rock-salt ZnO supercell with 1 of its 16 Zn atoms replaced by Be, SG R3m, σij = 0, pseudocubic a ≤ b ≤ c by PBEsol (remark: not checked against measurements; includes local shifts around the defects) → avg. Zn polar shift ∥ a 0.038 angstrom, mean polar off-centring of zinc along the b axis 0.038 angstrom, mean Zn polar displacement ⟨uc⟩ 0.038 angstrom, ionic polarisation using formal charges 17.9 μC/cm2